r²SCAN+rVV10 predicts that CF3I [Cmce] (at 1.5 GPa) has a calculated direct band gap of 3.641 eV. PET-OMat-S (machine-learned potential) predicts that Co2PtNiSi4 [#38] has an atomic volume of 12.3 A^3/atom. r2SCAN gives InAl5As3P3 [#156] (-0.75% axial strain in the [11-20] direction) (remark: doubtful) a CBM effective mass of 0.33 m_0. LDA gives tetragonal Cu3AsS4 (at a pressure of 3 GPa) a DOS within ~0.2 eV of EF of 0.095 states/eV per atom. PBEsol+DMFT predicts that CoNi5 [#65] has a largest lasting magnetic moment of any d shell in the paramagnetic regime of 1.313 μ_B, a maximum short-time (τ = 0) d-shell moment of 1.760 μ_B and a ratio of the quasiparticle effective mass to the band mass of 2.552. r²SCAN+D3(BJ)-ATM gives BaOsF6 [#166] (at a pressure of 10 GPa) an atomic volume of 13.0 A^3/atom. LDA predicts that CsLiO8BrCl [#160] has a calculated Eg of 2.60 eV. r2SCAN predicts that Nb2P3 [C2/m] has an atomic volume of 17.8 A^3/atom. HSE06 predicts that WSe2 [#187] (at a pressure of 0.5 GPa) has a calculated Eg of 1.55 eV. In the lab, WSe2 (P63/mmc) at ambient pressure shows a band gap of 1.16 eV (single crystal, indirect, photocurrent spectroscopy). LDA predicts that C5Cl3MnO5Sn [#14] (-1% (001) biaxial strain) has a CBM effective mass of 1.60 m_0. PET-OMat-S+D3(BJ) (machine-learned potential) predicts that HfZr2Se6 [P-31c] has an E_form of -1.34 eV/atom. r2SCAN predicts that LaMn2Al5 [#139] has a net magnetization of 0.00 μB/atom. PBEsol gives Pt9LiAg2 [#164] a calculated Eg of 0.00 eV. HSE06 gives Cd2Mg3S3Se2 [#44] a calculated Eg of 2.83 eV. r2SCAN gives Pb2ZrSnO6 [Pm] (+1.5% biaxial strain in the (001) plane) a longest O–neighbour distance in the first coordination sphere of 2.231 Å and a strain component in the direction normal to (001) of -1.115 %. r2SCAN gives NaS [Cmce] (+1.5% shear strain between [100] and [010]) (remark: doubtful: it relaxed to a cell whose proportions differ from the given one's by over 8%) a CBM effective mass of 0.64 m_0.